DFT results

NbWS2Se2, sheet, +0.75% biaxial strain in its plane
functional: DFT (LDA)
remark: doubtful
work function: 6.0 eV

SnZrSSe3, sheet, uniaxial strain ε_xx = +1.2%, x ∥ shortest lattice vector
functional: DFT (PBEsol)
work function: 6.0 eV

titanium diselenide (TiSe2), sheet
functional: revPBE
work function: 5.3 eV

WMoReS6, sheet
functional: MS2
work function: 4.3 eV

ReMoS4, sheet
functional: DFT (r2SCAN)
work function: 4.6 eV

titanium(III) chloride (TiCl3), sheet
functional: WC
work function: 5.1 eV

MoWO6, sheet, strained -1.5% along both in-plane axes
functional: RPBE
remark: doubtful
work function: 7.6 eV

Ga3Au3Se4Te2, sheet
functional: DFT (PBE)
remark: doubtful
work function: 5.4 eV